Computed values

## Ti4GeN2 (space group Cmcm)
PBEsol results
mean density of states in a window of roughly ±0.4 eV centred on E_F: 0.485 states/eV per atom

## Fe3Si (space group P4/mmm), neutral Si vacancy, 32-atom cell
LDA results
mean density of states in a window of roughly ±0.4 eV centred on E_F: 0.974 states/eV per atom
spin polarization near E_F: 11.09 %
M_tot per cell: 27.11 μB
maximum local spin moment: 2.218 μB